Calculated properties

Formula	Space group	Functional	Electronic DOS in a window of about ±0.4 eV centered on the Fermi energy [states/eV per atom]	G_VRH [GPa]	E_Hill [GPa]	Maximum zone-centre vibrational frequency of the computational cell [cm^-1]	Mixing energy relative to Hf3Ti3CoSb2 and Hf3Nb3CoSb2 in the P-62m structure [meV per atom]	Poisson's ratio ν_H in the Hill approximation
Hf3TiNb2CoSb2	Amm2, no. 38	PBEsol	0.682	73.34	189.2	237.4	-4.700	0.290